## HF2⁻ attack on a Si(OH)2F-OSiH3 cluster representing SiO2 with Si–O bond rupture in aqueous medium, 2 extra explicit H2O, [etchant] = 1 M, associative alternative to the lowest pathway found
DLPNO-CCSD(T)/CBS//B3LYP-D4 plus ωB97M-V/SMD solvation results
remark: this method missed its lab check
maximum Gibbs energy rise from the reactants or any minimum to a later transition state at 25 °C: 36.3 kJ mol⁻¹

## H3O⁺-assisted cleavage of the Si–N bond by HF in water for the Si(NH2)3-N(CH3)SiH3 cluster model of SiCN, explicit solvation by 3 extra waters, 1 molar etchant in preassociated form, associative channel, distinct from the lowest channel identified
r2SCAN-D4/SMD//B3LYP-D4 results
remark: this method missed its lab check; rough, as a constrained structure stands in for a saddle; ωB97M-V's Si-N barriers are far below those from measured etch rates
maximum Gibbs energy rise from the reactants or any minimum to a later transition state at 25 °C: 50.5 kJ mol⁻¹

## aqueous-phase scission of the tin–oxygen bond in Sn(OH)3-OSn(OH)3 (a molecular model for SnO2) by H3PO4, 1 further explicit water, etchant at 1 mol/L, an alternative to the lowest path found, a path on which the metal first binds the new group
r2SCAN-D4/SMD//B3LYP-D4 results
remark: this method missed its lab check; the metal has fewer neighbors than in many solids, so may react far more easily than its film; the metal may hold too few waters; ωB97M-V's barriers on metals are below measured ones; forms with a further bridge, which can be much lower, were left out
maximum Gibbs energy rise from the reactants or any minimum to a later transition state at 25 °C: 48.7 kJ mol⁻¹

## H2F3⁻ attack on a Si(CH3)2(NH2)-NHSiH3 cluster representing SiCN with Si–N bond rupture in aqueous medium, 3 extra explicit H2O, [etchant] = 1 M, associative alternative to the lowest pathway found
ωB97M-V/SMD//B3LYP-D4 results
remark: this method missed its lab check; ωB97M-V's Si-N barriers are far below those from measured etch rates
maximum Gibbs energy rise from the reactants or any minimum to a later transition state at 25 °C: 55.8 kJ mol⁻¹

## the aqueous cleavage of the Ge-Ge bond of Ge(GeH3)(OH)2-GeH3 (a cluster model of germanium) by water, no further explicit waters, etchant at 1 mol/L, an alternative to the lowest path found, direct path with no adduct
ωB97M-V/SMD//B3LYP-D4 results
remark: this method missed its lab check; ωB97M-V's barriers for Ge and SiGe are far above those from measured etch rates
maximum Gibbs energy rise from the reactants or any minimum to a later transition state at 25 °C: 167.9 kJ mol⁻¹

## oxidative attack of H2SO5 on the Si–Si bond of SiH2F–SiH3 (a cluster representing silicon) in water, single-step oxidation, alternative to the lowest path found, 3 added explicit waters, 1 M preassembled etchant
ωB97M-V/SMD//B3LYP-D4 results
remark: this method missed its lab check
maximum Gibbs energy rise from the reactants or any minimum to a later transition state at 25 °C: 97.0 kJ mol⁻¹

## oxidative attack of H2SO5 on the Si–Si bond of SiH(SiH3)(OH)–SiH3 (a cluster representing silicon) in water, 3 additional explicit water molecules, 1 M preassociated etchant, stepwise oxidation
r2SCAN-D4/SMD//B3LYP-D4 results
remark: this method missed its lab check
maximum Gibbs energy rise from the reactants or any minimum to a later transition state at 25 °C: 58.2 kJ mol⁻¹
log10 k (Eyring, per bond, k in s⁻¹, 25 °C, 1 M preassociated etchant): 2.6

## Si–O bond scission in aqueous SiF3-OSiH3, a molecular model of SiO2, by H2O with the aid of HF, 3 additional explicit H₂O, etchant at 1 mol L⁻¹, associative reaction path
ωB97M-V/SMD//B3LYP-D4 results
remark: this method missed its lab check; another of the molecules may react from a side branch more easily
maximum Gibbs energy rise from the reactants or any minimum to a later transition state at 25 °C: 43.6 kJ mol⁻¹
log10 of the Eyring rate constant per bond (s⁻¹) at 25 °C and 1 M etchant: 5.2

## the aqueous cleavage of the Ta-O bond of TaO(OH)2-OTaO(OH)2 (a cluster model of Ta2O5) by acetic acid, 3 further explicit waters, etchant at 1 mol/L, a path on which the metal first binds the new group
ωB97M-V/C-PCM//B3LYP-D4 results
remark: this method missed its lab check; the metal has fewer neighbors than in many solids, so may react far more easily than its film; the metal may hold too few waters; ωB97M-V's barriers on metals are below measured ones; forms with a further bridge, which can be much lower, were left out
maximum Gibbs energy rise from the reactants or any minimum to a later transition state at 25 °C: 68.9 kJ mol⁻¹
log10 of the Eyring rate constant per bond (s⁻¹) at 25 °C and 1 M etchant: 0.7

## wet-etch reaction in which aqueous OH⁻ breaks the Si-Si bond of silicon modeled as a Si(SiH3)2(OH)-SiH3 cluster, 2 additional explicit H₂O, etchant at 1 mol L⁻¹, associative reaction path
ωB97M-V/SMD//B3LYP-D4 results
remark: this method missed its lab check
maximum Gibbs energy rise from the reactants or any minimum to a later transition state at 25 °C: 54.5 kJ mol⁻¹
log10 of the Eyring rate constant per bond (s⁻¹) at 25 °C and 1 M etchant: 3.2
Eyring log(k_2/M⁻¹ s⁻¹) per bond at 25 °C and infinite dilution: 8.4

## aqueous oxidation of the Si-H bond of Si(OH)-H on an edge of a ten-atom cage cut from silicon and capped with H, as on a (100) face (a cluster model of silicon) by ClO⁻, 3 additional explicit water molecules, 1 M etchant, stepwise oxidation
ωB97M-V/C-PCM//B3LYP-D4 results
remark: this method missed its lab check; only the oxidant's O transfer was searched, and its Cl transfer may be much faster
maximum Gibbs energy rise from the reactants or any minimum to a later transition state at 25 °C: 66.5 kJ mol⁻¹
log10 of the Eyring rate constant per bond (s⁻¹) at 25 °C and 1 M etchant: 1.1

## aqueous-phase scission of the yttrium–oxygen bond in YCl2(H2O)-OY(OH)2(H2O) (a molecular model for Y2O3) by HCl, explicit solvation by 3 extra waters, 1 molar etchant in preassociated form, bond from metal to entering group formed first
ωB97M-V/SMD//B3LYP-D4 results
remark: this method missed its lab check; the metal has fewer neighbors than in many solids, so may react far more easily than its film; the metal may hold too few waters; ωB97M-V's barriers on metals are below measured ones; forms with a further bridge, which can be much lower, were left out
maximum Gibbs energy rise from the reactants or any minimum to a later transition state at 25 °C: 52.0 kJ mol⁻¹
log10 k (Eyring, per bond, k in s⁻¹, 25 °C, 1 M preassociated etchant): 3.7

## aqueous cleavage of the Ga-O bond of Ga(OH)2(H2O)-OSn(OH)3 (a cluster model of an oxide of In, Ga, Zn or Sn, such as IGZO or ITO) by acid hydrolysis with H3O⁺, with 3 extra water molecules treated explicitly, 1 mol L⁻¹ etchant, via hydrolysis
PBE0-D3(BJ)/SMD//B3LYP-D4 results
remark: this method missed its lab check; a structure keeps a stray imaginary mode; the metal has fewer neighbors than in many solids, so may react far more easily than its film; the metal may hold too few waters; ωB97M-V's barriers on metals are below measured ones; forms with a further bridge, which can be much lower, were left out
maximum Gibbs energy rise from the reactants or any minimum to a later transition state at 25 °C: 49.6 kJ mol⁻¹
log10 of the Eyring rate constant per bond (s⁻¹) at 25 °C and 1 M etchant: 4.1

## wet-etch reaction in which aqueous HF2⁻ breaks the Si-Si bond of silicon modeled as a SiF3-SiH2F cluster, 3 additional explicit H₂O, etchant at 1 mol L⁻¹, associative reaction path
LC-ωPBE-D3(BJ)/SMD//B3LYP-D4 results
remark: this method missed its lab check
maximum Gibbs energy rise from the reactants or any minimum to a later transition state at 25 °C: 72.1 kJ mol⁻¹
log10 of the Eyring rate constant per bond (s⁻¹) at 25 °C and 1 M etchant: 0.2

## the aqueous cleavage of the Si-Si bond of SiH(OH)-Si on an edge of a ten-atom cage cut from silicon and capped with H, as on a (100) face (a cluster model of silicon) by HF with H3O⁺, 3 further explicit waters, etchant at 1 mol/L, its parts already together, a second alternative to the lowest path found, direct path with no adduct
LC-ωPBE-D3(BJ)/SMD//B3LYP-D4 results
remark: this method missed its lab check
maximum Gibbs energy rise from the reactants or any minimum to a later transition state at 25 °C: 126.9 kJ mol⁻¹

## hydrolysis of the B-O bond in B(OH)2-OSi(OH)3 (a borosilicate glass cluster model) by water in aqueous solution, 2 additional explicit water molecules, pure water, associative mechanism
LC-ωPBE-D3(BJ)/SMD//B3LYP-D4 results
remark: this method missed its lab check
maximum Gibbs energy rise from the reactants or any minimum to a later transition state at 25 °C: 69.8 kJ mol⁻¹
lg(k/s⁻¹) per bond from Eyring theory in pure H2O at 25 °C: 0.6

## the aqueous cleavage of the Si-C bond of Si(OH)3-CH2Si(OH)3 (a cluster model of SiC or SiCO) by water, 3 further explicit waters, in pure water, an alternative to the lowest path found, direct path with no adduct
ωB97M-V/SMD//B3LYP-D4 results
remark: this method missed its lab check
maximum Gibbs energy rise from the reactants or any minimum to a later transition state at 25 °C: 182.7 kJ mol⁻¹

## aqueous cleavage of the Si-N bond of Si(OSi(OH)3)(OH)2-NHSiH3 (a cluster model of nitride with silica on it) by HF with HCl, associative mechanism, 3 additional explicit waters, preformed etchant complex at 1 mol/L
ωB97M-V/C-PCM//B3LYP-D4 results
remark: this method missed its lab check; ωB97M-V's Si-N barriers are far below those from measured etch rates
maximum Gibbs energy rise from the reactants or any minimum to a later transition state at 25 °C: 22.7 kJ mol⁻¹
log10 k (Eyring, per bond, k in s⁻¹, 25 °C, 1 M preassociated etchant): 8.8

## Hf–O bond cleavage of the Hf(OH)3–OZr(OH)3 cluster (a doped/mixed HfO2 model) by OH⁻ in water, with 3 extra water molecules treated explicitly, 1 mol L⁻¹ etchant, via hydrolysis
r2SCAN-D4/SMD//B3LYP-D4 results
remark: this method missed its lab check; the metal has fewer neighbors than in many solids, so may react far more easily than its film; the metal may hold too few waters; ωB97M-V's barriers on metals are below measured ones; forms with a further bridge, which can be much lower, were left out
maximum Gibbs energy rise from the reactants or any minimum to a later transition state at 25 °C: 53.7 kJ mol⁻¹
log10 of the Eyring rate constant per bond (s⁻¹) at 25 °C and 1 M etchant: 3.4

## rupture of the Zr–O linkage of Zr(OSiH3)2(OH)–OSiH3 (a molecular model of zirconium silicate) on reaction with H3PO4 in water, microsolvated by 3 additional H2O, etchant at 1 M, associative route (new group binds the metal first), not the lowest identified
ωB97M-V/C-PCM//B3LYP-D4 results
remark: this method missed its lab check; rough, as a constrained structure stands in for a saddle; the metal has fewer neighbors than in many solids, so may react far more easily than its film; the metal may hold too few waters; ωB97M-V's barriers on metals are below measured ones; forms with a further bridge, which can be much lower, were left out
maximum Gibbs energy rise from the reactants or any minimum to a later transition state at 25 °C: 67.4 kJ mol⁻¹

## Si–N acid hydrolysis with H3O⁺(aq) at SiF2-NH in cyclo-SiF2NH(SiH2NH) (Si3N4 cluster model), 3 extra explicit H2O, [etchant] = 1 M, associative alternative to the lowest pathway found
ωB97M-V/C-PCM//B3LYP-D4 results
remark: this method missed its lab check; the vibrations don't confirm a saddle; ωB97M-V's Si-N barriers are far below those from measured etch rates
maximum Gibbs energy rise from the reactants or any minimum to a later transition state at 25 °C: 39.9 kJ mol⁻¹

## the aqueous cleavage of the Si-Ge bond of Si(GeH3)(OH)2-GeH3 (a cluster model of SiGe) by F⁻, 6 further explicit waters, etchant at 1 mol/L, associative path
PBE0-D3(BJ)/SMD//B3LYP-D4 results
remark: this method missed its lab check; ωB97M-V's barriers for Ge and SiGe are far above those from measured etch rates
maximum Gibbs energy rise from the reactants or any minimum to a later transition state at 25 °C: 37.6 kJ mol⁻¹
log10 of the Eyring rate constant per bond (s⁻¹) at 25 °C and 1 M etchant: 6.2

## the aqueous cleavage of the In-N bond of In(NH2)2(NH3)-NHIn(NH2)2(NH3) (a cluster model of InN) by F⁻, 3 further explicit waters, etchant at 1 mol/L, a path on which the metal first binds the new group
LC-ωPBE-D3(BJ)/SMD//B3LYP-D4 results
remark: this method missed its lab check; the metal has fewer neighbors than in many solids, so may react far more easily than its film; the metal may hold too few waters; ωB97M-V's barriers on metals are below measured ones; forms with a further bridge, which can be much lower, were left out
maximum Gibbs energy rise from the reactants or any minimum to a later transition state at 25 °C: 51.0 kJ mol⁻¹
log10 of the Eyring rate constant per bond (s⁻¹) at 25 °C and 1 M etchant: 3.9

## aqueous oxidation of the Si-Ge bond of Si(OH)-Ge at a corner of a ten-atom cage cut from silicon and capped with H, as on a (111) face, with Si elsewhere (a cluster model of SiGe) by peracetic acid, 3 additional explicit water molecules, 1 M etchant, stepwise oxidation
ωB97M-V/C-PCM//B3LYP-D4 results
remark: this method missed its lab check; ωB97M-V's barriers for Ge and SiGe are far above those from measured etch rates
maximum Gibbs energy rise from the reactants or any minimum to a later transition state at 25 °C: 94.6 kJ mol⁻¹
log10 of the Eyring rate constant per bond (s⁻¹) at 25 °C and 1 M etchant: -3.8

## HF2⁻ etching of the Si–Sb bond of Si(OH)3–SbH2 in water, a cluster representation of antimony-doped silicon, 3 additional explicit H₂O, etchant at 1 mol L⁻¹, associative reaction path
ωB97M-V/SMD//B3LYP-D4 results
remark: this method missed its lab check
maximum Gibbs energy rise from the reactants or any minimum to a later transition state at 25 °C: 53.2 kJ mol⁻¹
log10 of the Eyring rate constant per bond (s⁻¹) at 25 °C and 1 M etchant: 3.5
Eyring log(k_2/M⁻¹ s⁻¹) per bond at 25 °C and infinite dilution: 3.5

## HF2⁻ attack on a GeF3-OGe(OH)3 cluster representing GeO2 with Ge–O bond rupture in aqueous medium, 3 additional explicit H₂O, etchant at 1 mol L⁻¹, associative reaction path
ωB97M-V/C-PCM//B3LYP-D4 results
remark: this method missed its lab check
maximum Gibbs energy rise from the reactants or any on- or off-path minimum to a later transition state at 25 °C: 49.9 kJ mol⁻¹
log10 of the Eyring rate constant per bond (s⁻¹) at 25 °C and 1 M etchant: 4.1

## bond-cleaving attack of water, assisted by H3PO4, on the Si–O bond of the SiON cluster model Si(NH2)(OH)2-OSiH3 in the aqueous phase, 3 additional explicit H₂O, etchant at 1 mol L⁻¹, associative reaction path
ωB97M-V/C-PCM//B3LYP-D4 results
remark: this method missed its lab check; probably overstates the barrier, as another protonated group would leave first; rough, as its top isn't a saddle
maximum Gibbs energy rise from the reactants or any on- or off-path minimum to a later transition state at 25 °C: 67.1 kJ mol⁻¹
log10 of the Eyring rate constant per bond (s⁻¹) at 25 °C and 1 M etchant: 1.0

## Si-H bond cleavage in Si(SiH3)3-H (Si cluster model) by aqueous F⁻, no further explicit solvent waters, etchant at 1 M, associative pathway
r2SCAN-D4/SMD//B3LYP-D4 results
remark: this method missed its lab check; rough, as its top isn't a saddle; with so few waters the barrier may be far off
maximum Gibbs energy rise from the reactants or any minimum to a later transition state at 25 °C: 99.0 kJ mol⁻¹
log10 of the Eyring rate constant per bond (s⁻¹) at 25 °C and 1 M etchant: -4.5

## the aqueous oxidation of the Ge-Si bond of Ge(SiH3)2(OH)-SiH3 (a cluster model of SiGe) by H2O2 with NH3, 3 further explicit waters, etchant at 1 mol/L, its parts already together, multistep oxidation
ωB97M-V/C-PCM//B3LYP-D4 results
remark: this method missed its lab check; ωB97M-V's barriers for Ge and SiGe are far above those from measured etch rates
maximum Gibbs energy rise from the reactants or any minimum to a later transition state at 25 °C: 56.0 kJ mol⁻¹
log10 k (Eyring, per bond, k in s⁻¹, 25 °C, 1 M preassociated etchant): 3.0

## aqueous cleavage of the Si-N bond of the silicon oxynitride cluster model Si(OSiH3)2(NH2)-NHSiH3 by HF with HCl, associative mechanism, 3 additional explicit waters, preformed etchant complex at 1 mol/L
PBE0-D3(BJ)/SMD//B3LYP-D4 results
remark: this method missed its lab check; probably overstates the barrier, as another protonated group would leave first; another path, with a much lower barrier, may be taken instead; ωB97M-V's Si-N barriers are far below those from measured etch rates
maximum Gibbs energy rise from the reactants or any minimum to a later transition state at 25 °C: 31.1 kJ mol⁻¹
log10 k (Eyring, per bond, k in s⁻¹, 25 °C, 1 M preassociated etchant): 7.3

## solution-phase (aqueous) cleavage of Ge-O in GeH3-OH by the OH⁻ ion, 3 additional explicit H₂O, etchant at 1 mol L⁻¹, associative reaction path
LC-ωPBE-D3(BJ)/SMD//B3LYP-D4 results
remark: this method missed its lab check
maximum Gibbs energy rise from the reactants or any minimum to a later transition state at 25 °C: 43.4 kJ mol⁻¹
log10 of the Eyring rate constant per bond (s⁻¹) at 25 °C and 1 M etchant: 5.2

## aqueous-phase scission of the indium–nitrogen bond in In(OH)F(H2O)-NHIn(OH)2(H2O) (a molecular model for InN) by H3PO4, 3 extra explicit H2O, [etchant] = 1 M, incoming ligand coordinates to the metal first
LC-ωPBE-D3(BJ)/SMD//B3LYP-D4 results
remark: this method missed its lab check; the metal has fewer neighbors than in many solids, so may react far more easily than its film; the metal may hold too few waters; ωB97M-V's barriers on metals are below measured ones; forms with a further bridge, which can be much lower, were left out
maximum Gibbs energy rise from the reactants or any on- or off-path minimum to a later transition state at 25 °C: 78.3 kJ mol⁻¹
log10 of the Eyring rate constant per bond (s⁻¹) at 25 °C and 1 M etchant: -0.9